First-principles data

- bare W(110) slab, surface W atom (bonded to 10 W, and to N of the adsorbate; 0.2 Å above the adsorbate-free surface's top heavy atom; one of 3 alike) beside intact adsorbed SiH(NMe2)3, areal coverage of 0.88 per square nanometer: r2SCAN+rVV10 (remark: at best metastable, as a reacted form is lower) shortest W–W bond length 2.74 Å, W-W bond length (max) 3.21 Å, surface–adsorbate W–N bond length 2.27 Å